Calculated properties

compound; symmetry; system; theory; result; experiment
B2 WMo; -; under biaxial strain of +2% in the (001) plane; GGA-PBEsol; "near-Fermi-level density of states (DOS, window half-width ≈ 0.2 eV) 0.547 states/eV per atom; mean magnitude of the group velocity on the Fermi surface 6.154 10⁵ m/s; energy difference ΔE with respect to the unstrained lattice 21.29 meV atom⁻¹; mean in-plane stress σ∥ (positive = tensile) 10.95 GPa"; -
Sc4RhCo2Cd; #166; -; r²SCAN; theoretical Eg 0.0 eV; -
Ta2WSi3C6; #156; -; PET-OMat-S (machine-learned potential); "C44 59.89 GPa; νH 0.301; longitudinal sound speed in the polycrystalline material 6.404 km/s; S-wave velocity of the polycrystalline material 3.416 km/s; θD from elastic constants 494.3 K"; -
Bi2GeO5; #36; (100) biaxial strain, ε∥ = +2%, ε⊥ = 0; HSE; theoretical Eg 3.7 eV; Bi2GeO5 (orthorhombic, Cmc21): optical gap = 3.35 eV (powder, nanostructure, from absorption edge near 370 nm, nanosheet microflowers, UV-vis diffuse reflectance)
TiSiGe; #13; -; r²SCAN; "shortest Ti nearest-neighbour distance 2.548 Å; longest Ti bond length in the first coordination shell 3.260 Å"; -
Pd6Ag2B; Fm-3m; -; mBEEF; theoretical Eg 0.0 eV; -
Pb4SrTe5; R-3m; +1.6% biaxial strain in the (0001) plane; GGA-PBEsol; "direction-averaged hole mass mh (harmonic mean) 0.173 m_0; energy difference ΔE with respect to the unstrained lattice 3.022 meV atom⁻¹; mean in-plane stress σ∥ (positive = tensile) 0.884 GPa"; -
MnB4; #71; (100) biaxial strain, ε∥ = +2.4%, ε⊥ = 0; PET-OMat-S (machine-learned potential); "energy difference ΔE with respect to the unstrained lattice 19.07 meV atom⁻¹; mean in-plane stress σ∥ (positive = tensile) 16.29 GPa"; -
Na2PdBr6; #148; -; r2SCAN-L; direction-averaged hole mass mh (harmonic mean) 0.932 m_0; -
TaCo2Ni; I-4m2; +4.5% shear strain between [100] and [001]; rev-vdW-DF2; net spin moment 0.4 μB per atom; -
AuSi4Sb2; C2/m; -; RPA@r2SCAN; formation enthalpy 0.3 eV per atom; -
Pt2CoRu5Al8; #139; under biaxial strain of -1% in the (100) plane; r²SCAN; atomic volume 13 Å³/atom; -
As6WO12; R-3; -; GGA-PBEsol; atomic volume 15 Å³/atom; -
FeNi4In5; #123; -; GGA-PBEsol; "density ρ 9.553 g/cm3; average nearest-neighbor distance ⟨dNN⟩ 2.687 Å; lattice parameter along the a axis 3.092 Å; lattice parameter c 15.72 Å; average distance from the Ni site to its 8 nearest neighbors 2.684 Å"; -
TiOF2; Cmmm; on the lattice of NbOF2; GGA-PBEsol; C44 46.55 GPa; -
CH3SiNO; Pnma; at 4 GPa; rVV10; theoretical Eg^dir 5.173 eV; -
LuNbN2; #194; -; r²SCAN; formation enthalpy -1.8 eV per atom; -
Zn8S5Se2Te; #156; under biaxial strain of -1.5% in the (0001) plane; PET-OMAD-S (machine-learned potential); "energy difference ΔE with respect to the unstrained lattice 4.184 meV atom⁻¹; mean in-plane stress σ∥ (positive = tensile) -2.159 GPa"; -
CH3GeNO; Pnma; -; r2SCAN+rVV10; atomic volume 12 Å³/atom; -
AlInB8P6Sb4; #6; under uniaxial strain of +2% in the [010] direction, other dimensions fixed; HSE; "average nearest-neighbor distance ⟨dNN⟩ 2.070 Å; shortest Sb nearest-neighbour distance 2.205 Å; longest Sb bond length in the first coordination shell 2.263 Å"; -
Co7Rh; #139; -; r²SCAN; "density ρ 9.325 g/cm3; average nearest-neighbor distance ⟨dNN⟩ 2.434 Å; lattice parameter along the a axis 3.996 Å; lattice parameter c 11.49 Å; average distance from the Rh site to its 14 nearest neighbors 2.651 Å"; -
Ba2Rh2Zn; #166; under biaxial strain of +1.6% in the (10-10) plane; GGA-PBEsol; atomic volume 33 Å³/atom; -
In2Al4As3P3; P3m1; -; HSE; atomic volume 23 Å³/atom; -
NiPbH6; #166; -; GGA-PBEsol; bulk modulus K 49 GPa; -